Computed values

Task: estimate the DFT-r2SCAN result for W-substituted orthorhombic Pca2_1 HfO2 (W on 6.25% of cation sites) compensated by vacancies on 3.12% of cation sites (stress-free, one quasi-random Hf29W2O64 cell, uniform polarization reversal with the polar and spacer layers swapping roles) (remark: the same calculation in r2SCAN+rVV10 missed its lab check; real films switch at far lower fields).
Answer: intrinsic coercive field from the path's steepest slope (forward) 18.9 MV/cm and intrinsic coercive field from the path's steepest slope (backward) 13.9 MV/cm

Task: estimate the DD-PBE0 on HSE06 geometries result for N on O's site next to interstitial H in rutile SnO2 (space group P42/mnm) (charge +1, spin 1/2, about Cs symmetry, nucleus: Sn with 5 O at 2.02 to 2.24 Å and 1 N at 2.10 Å, 2.1 Å from the atom with the most spin, mean of 2 alike) (remark: a lower, rearranged state exists).
Answer: net spin on the atom (in its Voronoi cell) -0.006 electrons

Q: What does DFT-PBEsol give for Hf0.5Zr0.5O2 in the polar orthorhombic Pca2_1 structure with Ga replacing 6.25% and Sc replacing 6.25% of the cations, charge-balanced by vacancies on 3.12% of the O sites (stress-free, one quasi-random Hf14Zr14Ga2Sc2O62 cell, single domain, axis 1 the long one and 3 along the polarization as counted from fluorite) (remark: not checked against measurements; a more distorted form of the stress-free polar phase is lower)?
A: The elastic constant C44 is 66 GPa, the elastic constant C55 is 59 GPa and the elastic constant C66 is 91 GPa.

Task: estimate the r²SCAN+rVV10 result for a slab model of the orthorhombic Pca21 Hf0.5Zr0.5O2 (111) surface (free-standing, 3 cation layers) (polar axis c, Hf and Zr in alternate planes, with 4 H2O taken up on each face per 45 Å² cell) (remark: not checked against measurements).
Answer: mean bond length of O bound to 3 cations (at the polarization's positive face) 2.12 Å, mean Bader charge of O bound to 3 cations (at the polarization's positive face) -1.32 e, mean bond length of O bound to 4 cations (at the polarization's positive face) 2.20 Å, mean Bader charge of O bound to 4 cations (at the polarization's positive face) -1.34 e, mean bond length of OH bound to 1 cation (at the polarization's positive face) 2.13 Å and mean Bader charge of OH bound to 1 cation (at the polarization's positive face) -0.71 e

Q: What does HSE06//r²SCAN+rVV10 give for the reaction O(surface) + 1/2 S2(g) → S(surface) + 1/2 O2(g) on rearranged form of bare monoclinic HfO2(001), after replacing 8.5 O per nm² by S (1.05 nm² cell) (remark: not checked against measurements; a rebuilt layer, which a real surface needn't reach)?
A: The mean reaction energy (from zero up to this coverage) is 1.91 eV.

Task: estimate the RPBE on rescaled r²SCAN geometries result for a freestanding (110) thin film (t = 1.3 nm) of cubic ScAl3 (space group Pm-3m, No. 221) (9 atomic layers, both faces Al-terminated, 300 K, current along [001]) (remark: not checked against measurements).
Answer: ballistic conductance per width (Fermi level shifted by -0.2 eV) 10.1 G₀/nm, ballistic conductance per width (Fermi level shifted by -0.1 eV) 10.9 G₀/nm, ballistic conductance per width (Fermi level shifted by +0.1 eV) 9.53 G₀/nm and ballistic conductance per width (Fermi level shifted by +0.2 eV) 9.04 G₀/nm

Task: estimate the HISS result for a Si dangling bond (backed by three Si) with added O near the interface of HfO2 on Si(001) (0.6 Å into the Si from interface 1, the upper (001) face of Si against HfO2) (remark: one site in one model; a nearby site is lower; a lower state of another sort isn't counted; the site was built around H, so may be tight; a lower structure may be missing; the passivant also bonds to other atoms; not checked against measurements).
Answer: binding energy (positive if bound) relative to a free O atom (Fermi level at the VBM of Si) 5.09 eV

Task: estimate the ωB97X-D3(BJ) result for the gas-phase SiH3N(CH3)2···AlI3 adduct formed prior to ligand exchange to SiH2IN(CH3)2 and AlHI2 (singlet).
Answer: entropy at 298 K and 1 bar relative to the separated reactants -189.0 J/(mol K), N-Al distance (additional bond between the two reactants) 1.99 Å, N-Al Mayer bond order (additional bond between the two reactants) 0.63 and total Hirshfeld charge on the first reactant's atoms 0.27 e

Task: estimate the DFT-PBEsol result for a single Si adatom on the Si-terminated (111) surface of C54-TiSi2 (top atoms shifted to the lowest form found in the cut's own cell, with a the shortest axis and c the longest) (remark: not checked against measurements).
Answer: effective formation energy (against the bulk, stoichiometric crystal at 300 °C) 0.53 eV

Task: estimate the r²SCAN+rVV10//rev-vdW-DF2 result for adsorbed AlH(CH3) on Al-terminated RuAl(100) (remark: the same calculation in rev-vdW-DF2 missed its lab check).
Answer: formation energy (against Al(s) and CH4(g)) 0.22 eV

Task: estimate the HSE06 on r²SCAN+rVV10 geometries result for (Sc, F) co-substituted perovskite SrTiO3 (1 Sc on Ti sites and 1 F on O sites per 4 formula units) (lowest arrangement found, stress-free, space group P1) (remark: not checked against measurements).
Answer: calculated band gap 3.49 eV

Q: What does DFT-r2SCAN give for an In atom (bonded to 5 O; 2.78 Å from the defect) at interstitial H (charge -1; as a hydroxyl; nearest metals Ga at 2.3 Å, In at 2.8 Å, In at 2.9 Å, In at 3.2 Å and In at 3.3 Å) in amorphous-phase InGaZnO4 (remark: such values missed their lab check, which had only other elements; a learned potential made the glass; it may ionize in a larger cell; metals trap two of the electrons, and in HSE06 such forms are almost never as stable as charge +1; the sign means little, as η is near 1)?
A: The quadrupole coupling C_Q of ¹¹⁵In is 279 MHz and the field-gradient asymmetry η is 0.92.

Task: estimate the r²SCAN with HSE06 band edges result for the B_{O} defect in bixbyite Y2O3 (remark: the host's gap may be too narrow).
Answer: transition level above valence band (0/-1) 4.42 eV and transition level below conduction band (0/-1) 1.23 eV

Q: What does RPBE//rev-vdW-DF2 give for the reaction SiBr3Cl* → SiBr3* + Cl* on Si-terminated TaSi2(10-12) (remark: not checked against measurements)?
A: The reaction energy (each species adsorbed separately) is -0.69 eV.

Q: What does rev-vdW-DF2//r²SCAN+rVV10 give for RuCp2 adsorbed on bare rutile TiO2(110) (coverage 0.87 per nm², intact) (remark: not checked against measurements; depends on the slab's thickness)?
A: The adsorption energy (negative if bound) is -0.70 eV.

Q: What does ωB97M-V//ωB97X-D3(BJ) give for the gas-phase dissociation AlH2(NMe2)⁻ → AlH2⁻ + NMe2 (remark: not checked against measurements; the ion is at best metastable)?
A: The dissociation energy at 0 K is 2.87 eV.